Calculated properties

Compound, System, Functional, Remark, "Local magnetic moment on the Rh atom in charge state -1, within its PAW sphere [Bohr magnetons]"
rutile MgF2, Rh_{Mg}, r2SCAN, the spin is unsure, 1.83